formula  symmetry  method  result
La₅ZnGa₂  I4/mcm, no. 140  r2SCAN meta-GGA  bulk modulus 39 GPa
CeOs2  Fd-3m  r2SCAN meta-GGA  wavelength (dip in reflectance) 580 nm; reflectance (dip in reflectance) 56 %
LiMnAlH₆  P2₁/c, no. 14  HSE06 hybrid DFT  calculated least direct gap 2.72 eV
Pd₈AgBi₂  C2/m, no. 12  r2SCAN meta-GGA  mean interband ε2 from 800 to 2500 nm 52
Ba₅Sn₂P₆  Pbam, no. 55  r²SCAN+rVV10  gap slope with pressure 4.2 meV/GPa; calculated gap slope with log volume -0.18 eV; calculated least direct gap slope with log volume -0.18 eV; hydrostatic bulk modulus 42.8 GPa
LaMgNiCd  Cmc2₁, no. 36  r2SCAN meta-GGA  electrons per atom (filled shells, La 5d) 2.8; band centre from the Fermi level (filled shells, La 5d) -1.88 eV; electrons per atom (filled shells, La 4f) 0.2; band centre from the Fermi level (filled shells, La 4f) -1.24 eV; electrons per atom (filled shells, Ni 3d) 9.0; band centre from the Fermi level (filled shells, Ni 3d) -1.64 eV
CaIrPt  Imma  r2SCAN meta-GGA  elastic constant (C11) 274 GPa; elastic constant (C12) 105 GPa; elastic constant (C13) 146 GPa; elastic constant (C22) 269 GPa; elastic constant (C23) 108 GPa; elastic constant (C33) 236 GPa
Mg₂Pd₃  P4/mmm, no. 123  r2SCAN meta-GGA  reflectance (450 nm) 55 %; reflectance (550 nm) 60 %; reflectance (633 nm) 63 %; reflectance (650 nm) 64 %